Calculated properties

GaAl4AsSb4 (R3m), (11-20) surface, 8.6 Å film by r²SCAN -> nearest-neighbor distance averaged over all atoms 2.591 Å, z_max − z_min of the slab's atomic positions 7.171 Å, smallest interatomic separation 2.424 Å
tetragonal MoIr(110) surface (No. 123), 9.7 Å thick layer by r²SCAN -> nearest-neighbor distance averaged over all atoms 2.673 Å, z_max − z_min of the slab's atomic positions 7.585 Å, smallest interatomic separation 2.643 Å
tetragonal Mg2CdZn2Se5(100) surface (No. 119), 8.2 Å thick layer by HSE06 -> nearest-neighbor distance averaged over all atoms 2.477 Å, z_max − z_min of the slab's atomic positions 6.613 Å, smallest interatomic separation 2.418 Å
In2Te, (100) slab, t ≈ 9 Å, outermost In atoms replaced with Au by PBEsol -> nearest-neighbor distance averaged over all atoms 2.720 Å, vertical distance between the top and bottom atoms 6.746 Å, distance from a substituent to the closest unsubstituted atom of the slab 2.694 Å
orthorhombic Au5Ag6Zn(001) surface (No. 71), 6.0 Å thick layer by r²SCAN -> nearest-neighbor distance averaged over all atoms 2.802 Å, z_max − z_min of the slab's atomic positions 4.062 Å, smallest interatomic separation 2.699 Å
monoclinic MgSn4ZnO6 (No. 8), two-dimensional (2D) nanosheet, number of layers: 2 by HSE06+D3 -> nearest-neighbor distance averaged over all atoms 2.050 Å, vertical distance between the top and bottom atoms 7.219 Å, mean spacing of neighbouring layers 4.840 Å
orthorhombic MgTi4N5(001) surface (No. 71), 7.5 Å thick layer by r²SCAN -> nearest-neighbor distance averaged over all atoms 2.026 Å, z_max − z_min of the slab's atomic positions 5.920 Å, smallest interatomic separation 1.965 Å
tetragonal ScTa4Fe5(101) surface (No. 123), 8.9 Å thick layer by PBEsol -> nearest-neighbor distance averaged over all atoms 2.491 Å, z_max − z_min of the slab's atomic positions 8.273 Å, smallest interatomic separation 2.400 Å
KIrF6 (R-3m), (11-20) surface, 3.8 Å film by HSE06 -> nearest-neighbor distance averaged over all atoms 1.988 Å, z_max − z_min of the slab's atomic positions 2.560 Å, smallest interatomic separation 1.869 Å
HfTiSe4 (C2/m), sheet, 2 layers by r2SCAN+D3(BJ) -> nearest-neighbor distance averaged over all atoms 2.583 Å, vertical distance between the top and bottom atoms 9.258 Å, mean spacing of neighbouring layers 6.136 Å
rhombohedral Ru2RhCoAl4(11-20) surface (No. 160), 4.2 Å thick layer by PBEsol -> nearest-neighbor distance averaged over all atoms 2.481 Å, z_max − z_min of the slab's atomic positions 2.805 Å, smallest interatomic separation 2.395 Å
monoclinic Au4Cu2Zn3(010) surface (No. 12), 5.7 Å thick layer by r²SCAN -> nearest-neighbor distance averaged over all atoms 2.605 Å, z_max − z_min of the slab's atomic positions 3.840 Å, smallest interatomic separation 2.560 Å
monoclinic Mn2Pd3Au6(001) surface (No. 12), 9.8 Å thick layer by PBEsol -> nearest-neighbor distance averaged over all atoms 2.761 Å, z_max − z_min of the slab's atomic positions 8.794 Å, smallest interatomic separation 2.714 Å
Zr2Se3Te (Cm), sheet, 1 layer by HSE06+D3 -> nearest-neighbor distance averaged over all atoms 2.715 Å, vertical distance between the top and bottom atoms 3.391 Å, a-axis length 3.834 Å, b-axis lattice constant 6.632 Å
SrIr4Ga2Ge4, (001) slab, thickness ≈ 9 Å, indices referred to the ordered cell, Si substituted for the outermost Ge by PBEsol -> nearest-neighbor distance averaged over all atoms 2.464 Å, vertical distance between the top and bottom atoms 7.883 Å, distance from a substituent to the closest unsubstituted atom of the slab 2.386 Å
orthorhombic Pd3InSn2(100) surface (No. 63), 12.2 Å thick layer by r²SCAN -> nearest-neighbor distance averaged over all atoms 2.693 Å, z_max − z_min of the slab's atomic positions 10.19 Å, smallest interatomic separation 2.669 Å
tetragonal CuGaAl(100) surface (No. 129), 16.3 Å thick layer by r²SCAN -> nearest-neighbor distance averaged over all atoms 2.473 Å, z_max − z_min of the slab's atomic positions 14.30 Å, smallest interatomic separation 2.465 Å
monoclinic BaAg2SiSe2Te2(100) surface (No. 5), 3.7 Å thick layer by HSE06 -> nearest-neighbor distance averaged over all atoms 2.563 Å, z_max − z_min of the slab's atomic positions 2.932 Å, smallest interatomic separation 2.307 Å
tetragonal BaAl2Ge2(100) surface (No. 139), 4.3 Å thick layer by PBEsol -> nearest-neighbor distance averaged over all atoms 2.692 Å, z_max − z_min of the slab's atomic positions 2.205 Å, smallest interatomic separation 2.539 Å
L12 AgCu3(111) surface, 6.4 Å thick layer by r²SCAN -> nearest-neighbor distance averaged over all atoms 2.572 Å, z_max − z_min of the slab's atomic positions 4.469 Å, smallest interatomic separation 2.548 Å
tetragonal WCo8(001) surface (No. 139), 3.5 Å thick layer by PBEsol -> nearest-neighbor distance averaged over all atoms 2.324 Å, z_max − z_min of the slab's atomic positions 1.610 Å, smallest interatomic separation 2.313 Å
hexagonal hafnium nitride(10-10) surface (No. 194), 5.4 Å thick layer by r²SCAN -> nearest-neighbor distance averaged over all atoms 2.168 Å, z_max − z_min of the slab's atomic positions 3.984 Å, smallest interatomic separation 2.147 Å
trigonal Sn2TeS6 (No. 162), two-dimensional (2D) nanosheet, 1L nanosheet by HSE06+D3 -> nearest-neighbor distance averaged over all atoms 2.572 Å, vertical distance between the top and bottom atoms 2.945 Å, a-axis length 6.398 Å
monoclinic TaSn3S2Se6 (No. 10), two-dimensional (2D) nanosheet, 1L nanosheet by r2SCAN+D3(BJ) -> nearest-neighbor distance averaged over all atoms 2.601 Å, vertical distance between the top and bottom atoms 3.242 Å, a-axis length 3.693 Å, b-axis lattice constant 13.26 Å
hexagonal La6RuSn2(10-10) surface (No. 189), 7.3 Å thick layer by r²SCAN -> nearest-neighbor distance averaged over all atoms 3.069 Å, z_max − z_min of the slab's atomic positions 5.861 Å, smallest interatomic separation 2.973 Å
monoclinic RuAsSe(001) surface (No. 14), 8.5 Å thick layer by r²SCAN -> nearest-neighbor distance averaged over all atoms 2.367 Å, z_max − z_min of the slab's atomic positions 6.590 Å, smallest interatomic separation 2.308 Å
tetragonal CsPb2F5(100) surface (No. 139), 7.1 Å thick layer by HSE06 (remark: doubtful: the cell's symmetry or starting geometry may have kept it from a lower structure) -> nearest-neighbor distance averaged over all atoms 2.416 Å, z_max − z_min of the slab's atomic positions 4.800 Å, smallest interatomic separation 2.272 Å
orthorhombic V3W2Mo3(010) surface (No. 71), 8.7 Å thick layer by r²SCAN -> nearest-neighbor distance averaged over all atoms 2.615 Å, z_max − z_min of the slab's atomic positions 6.517 Å, smallest interatomic separation 2.567 Å
monoclinic TlCdFBr2 (No. 11), two-dimensional (2D) nanosheet, number of layers: 2 by r2SCAN+rVV10 -> nearest-neighbor distance averaged over all atoms 2.518 Å, vertical distance between the top and bottom atoms 11.59 Å, mean spacing of neighbouring layers 7.166 Å
rhombohedral Ru2Ir2CuAl3(11-20) surface (No. 166), 10.5 Å thick layer by r²SCAN -> nearest-neighbor distance averaged over all atoms 2.540 Å, z_max − z_min of the slab's atomic positions 8.506 Å, smallest interatomic separation 2.517 Å
tetragonal Y3PSb2(001) surface (No. 139), 8.9 Å thick layer by r²SCAN -> nearest-neighbor distance averaged over all atoms 2.893 Å, z_max − z_min of the slab's atomic positions 6.231 Å, smallest interatomic separation 2.742 Å
tetragonal Ti3Co5Al2(110) surface (No. 123), 4.1 Å thick layer by r²SCAN (remark: doubtful) -> nearest-neighbor distance averaged over all atoms 2.412 Å, z_max − z_min of the slab's atomic positions 2.394 Å, smallest interatomic separation 2.379 Å